Calculated properties

* TaB2 (space group P6/mmm, #191), Cr diffusion by exchange with a vacancy, on the Ta sublattice, in a pair with one Ta vacancy: RPBE on r2SCAN geometries m_Cr at the TS 0.98 μB
* Ni2Si (space group Pnma, #62), Cr_i migration, lattice parameters b < a < c: RPBE on r2SCAN geometries m_Cr at the TS 1.70 μB